amorphous Si₃N₄ surface with 4.3 NH₂ nm⁻² and 4.3 NH nm⁻², H2 adsorbed on a full inhibitor layer of benzenethiol (bound by PhSH + NH2* → C6H5S* + NH3; 3.4 per nm²), supercell area of 1.16 nm² by r²SCAN+rVV10 (remark: one patch of a glass that a learned potential made; the slab has a lower form) => closest approach of the molecule's H to any surface C atom 2.84 Å, Bader net charge of the adsorbate 0.00 e